Computed values

polar orthorhombic (space group No. 29) ZrO2 co-substituted with La (6.25% of cation sites) and Gd (6.25% of cation sites) plus compensating O-site vacancies (3.12% of O sites) (stress-free, one quasi-random Zr28La2Gd2O62 cell, single domain, axis 1 the long one and 3 along the polarization as counted from fluorite) was studied in DFT (r2SCAN) (remark: not checked against measurements; the polar phase is strongly distorted), where its piezoelectric constant e31 equals 0.32 C/m², its piezoelectric constant e32 equals -0.78 C/m², its piezoelectric constant e15 equals 0.10 C/m² and its piezoelectric constant e24 equals 0.93 C/m². oxygen-deficient, strontium-doped ZrO2 in the polar Pca21 structure (compensating vacancies on 3.12% of O sites, dopants on 6.25% of cation sites and filling adjacent cation layers one by one along the c axis) (stress-free, Zr30Sr2O62 cell, single domain, axis 1 the long one and 3 along the polarization as counted from fluorite) was studied in r²SCAN+rVV10 (remark: not checked against measurements), where its piezoelectric constant e31 equals -0.78 C/m², its piezoelectric constant e32 equals -2.58 C/m², its piezoelectric constant e15 equals -0.10 C/m² and its piezoelectric constant e24 equals 0.65 C/m². polar orthorhombic (Pca2_1) ZrO2, Mo on 12.5% of cation sites, compensating cation vacancies on 6.25% of cation sites (stress-free, one quasi-random Zr26Mo4O64 cell, single domain, axis 1 the long one and 3 along the polarization as counted from fluorite) was studied in DFT (PBEsol) (remark: not checked against measurements), where its piezoelectric constant e31 equals -2.60 C/m², its piezoelectric constant e32 equals -2.40 C/m², its piezoelectric constant e15 equals -0.39 C/m² and its piezoelectric constant e24 equals 0.70 C/m². Within DFT (PBEsol), polar orthorhombic (space group No. 29) ZrO2 co-substituted with Al (3.12% of cation sites) and Ga (3.12% of cation sites) plus compensating O-site vacancies (1.56% of O sites) (stress-free, one quasi-random Zr30AlGaO63 cell, single domain, axis 1 the long one and 3 along the polarization as counted from fluorite) (remark: not checked against measurements) is found to have a piezoelectric constant e31 of -1.57 C/m², a piezoelectric constant e32 of -2.05 C/m², a piezoelectric constant e15 of -0.34 C/m² and a piezoelectric constant e24 of 1.10 C/m². Within DFT-LDA, polar orthorhombic Hf0.5Zr0.5O2 (space group 29) with cation-site Ca at 3.12% and compensating O vacancies on 1.56% of the O sublattice ((001) film at -3% biaxial strain, one quasi-random Zr16Hf15CaO63 cell, single domain, axis 1 the long one and 3 along the polarization as counted from fluorite) (remark: not checked against measurements) is found to have a piezoelectric constant e31 of 0.25 C/m², a piezoelectric constant e32 of -2.03 C/m², a piezoelectric constant e15 of 0.19 C/m² and a piezoelectric constant e24 of 0.96 C/m². polar orthorhombic (Pca21) ZrO2 with Y on 12.5% of the cation sites, Ge on 6.25% of the cation sites and compensating vacancies on 3.12% of the O sites (stress-free, one quasi-random Zr26Y4Ge2O62 cell, single domain, axis 1 the long one and 3 along the polarization as counted from fluorite) was studied in r²SCAN+rVV10 (remark: not checked against measurements; the polar phase is strongly distorted), where its piezoelectric constant e31 equals 1.39 C/m², its piezoelectric constant e32 equals -0.78 C/m², its piezoelectric constant e15 equals 0.16 C/m² and its piezoelectric constant e24 equals 0.93 C/m². polar orthorhombic Hf0.5Zr0.5O2 (space group 29) with cation-site La at 6.25% and compensating O vacancies on 1.56% of the O sublattice ((001) film at -3% biaxial strain, one quasi-random Hf15Zr15La2O63 cell, single domain, axis 1 the long one and 3 along the polarization as counted from fluorite) was studied in DFT (PBEsol) (remark: not checked against measurements), where its piezoelectric constant e31 equals -0.46 C/m², its piezoelectric constant e32 equals -1.57 C/m², its piezoelectric constant e15 equals 0.05 C/m² and its piezoelectric constant e24 equals 0.81 C/m². Within r²SCAN+rVV10, polar orthorhombic (Pca21) HfO2 with Ga on 12.5% of the cation sites and Ta on 12.5% of the cation sites (stress-free, one quasi-random Hf24Ga4Ta4O64 cell, single domain, axis 1 the long one and 3 along the polarization as counted from fluorite) (remark: not checked against measurements) is found to have a piezoelectric constant e31 of -3.34 C/m², a piezoelectric constant e32 of -2.02 C/m², a piezoelectric constant e15 of -0.54 C/m² and a piezoelectric constant e24 of 0.74 C/m².